DFT results

Within TASK, the point defect Cd(Sc) in a sheet of scandium sesquiselenide (1 out of 14) (remark: doubtful) is found to have a work function Φ of 6.96 eV.
Within DFT (r2SCAN), the (0 0 1) facet of Sr₂Rh₃Sb₄ (No. 69) (19.9 Å thick film) is found to have a work function Φ of 3.59 eV.
Within DFT (PBEsol), the (1 0 0) facet of La₅GaSe₄ (No. 87) (14.4 Å thick film) is found to have a work function Φ of 2.64 eV.
The (1 0 0) facet of dititanium carbide (No. 62) (9.9 Å thick film) was studied in BEEF-vdW, where its work function Φ equals 2.93 eV.
Within hybrid DFT (HSE06), a (110) film of lanthanum monoxide (thickness: approx. 10 Å) is found to have a work function Φ of 2.35 eV.
Within BEEF-vdW, the (112̄0) facet of AuSnAs (No. 156) (9.8 Å thick film) is found to have a work function Φ of 4.82 eV.
The (0 0 1) facet of AuAgSn₂ (No. 11) (21.1 Å thick film) was studied in vdW-DF, where its work function Φ equals 4.01 eV.
Within hybrid DFT (HSE06), the (001) surface of Ba2AgO4 (I4/mmm) (12.9 Å film) is found to have a work function Φ of 3.67 eV.
The (10-10) surface of NiCu5 (P-3m1) (4.3 Å film) was studied in hybrid DFT (HSE06) (remark: doubtful), where its work function Φ equals 4.36 eV.
A (100) film of Ba3AuAg3 (about 11 Å thick (on the ordered crystal's own axes), with Zn for the outermost Ag) was studied in hybrid DFT (HSE06) (remark: doubtful: this k-mesh is coarse for a metal), where its work function Φ equals 2.45 eV.
Within DFT (PBEsol), the (1 0 0) facet of Rh₂AgGa₂ (No. 127) (7.1 Å thick film) is found to have a work function Φ of 4.59 eV.
The (1 0 0) facet of TlFeS₂ (No. 12) (5.0 Å thick film) was studied in DFT (PBEsol), where its work function Φ equals 4.07 eV.
The (110) surface of PdNiZnIn (F-43m) (6.5 Å film) was studied in DFT (PBEsol), where its work function Φ equals 4.69 eV.
Within MS-B86bl, the (1 0 0) facet of Y₂Pd₂In (No. 127) (15.3 Å thick film) is found to have a work function Φ of 3.07 eV.
Within DFT (PBEsol), the (1 1 0) facet of TaMn (No. 221) (12.8 Å thick film) is found to have a work function Φ of 4.73 eV.
The (112̄0) facet of YScSb₂ (No. 164) (12.6 Å thick film) was studied in DFT-LDA, where its work function Φ equals 4.18 eV.
The (0 1 0) facet of Ca₃Zn₂Ge₄ (No. 12) (4.2 Å thick film) was studied in HISS, where its work function Φ equals 3.24 eV.
Within hybrid DFT (HSE06), the (1 0 1) facet of Zr₄GaSi (No. 124) (8.3 Å thick film) is found to have a work function Φ of 3.44 eV.
The (1 0 0) facet of FePdNi₄ (No. 12) (7.5 Å thick film) was studied in hybrid DFT (HSE06), where its work function Φ equals 4.13 eV.
Within DFT (r2SCAN), the (110) surface of Hf4CuZn (P4/mmm) (4.5 Å film) is found to have a work function Φ of 4.21 eV.
The (1 0 0) facet of CaZn₂AlSi (No. 119) (4.0 Å thick film) was studied in hybrid DFT (HSE06), where its work function Φ equals 4.37 eV.
The (0 1 0) facet of Pt₃Ni₄ (No. 71) (5.4 Å thick film) was studied in WC, where its work function Φ equals 4.83 eV.
Within hybrid DFT (HSE06), a (11-20) film of CaNiSi₂ (about 8 Å thick, orientation given in the ordered crystal's axes, with barium in place of the outermost calcium) is found to have a work function Φ of 2.81 eV.
Within r²SCAN+SOC, the (1 1 0) facet of TiNb₂CN₂ (No. 139) (8.7 Å thick film) is found to have a work function Φ of 3.03 eV.
The (0 0 1) facet of PdCu₂ (No. 139) (4.5 Å thick film) was studied in DFT-LDA (remark: doubtful), where its work function Φ equals 4.82 eV.
The (0 1 0) facet of NbW₃Mo₈ (No. 65) (14.1 Å thick film) was studied in hybrid DFT (HSE06), where its work function Φ equals 4.06 eV.
The (11-20) surface of Mg2PtSn (P63/mmc) (11.5 Å film) was studied in DFT-LDA, where its work function Φ equals 4.29 eV.
The (0 0 1) facet of BaSrGe₃ (No. 63) (4.2 Å thick film) was studied in hybrid DFT (HSE06), where its work function Φ equals 2.88 eV.
The (1 1 0) facet of La₂AsSe (No. 123) (6.1 Å thick film) was studied in hybrid DFT (HSE06), where its work function Φ equals 2.66 eV.
The (010) surface of YAsS (Pnma) (9.4 Å film) was studied in hybrid DFT (HSE06), where its work function Φ equals 4.72 eV.
Within r²SCAN+D4, the (1 1 0) facet of BeCu (No. 221) (20.7 Å thick film) is found to have a work function Φ of 5.14 eV.
Within TASK, a (110) film of Y₈RuCu₂ (with a thickness of about 10 Å, orientation given in the ordered crystal's own axes) is found to have a work function Φ of 2.57 eV.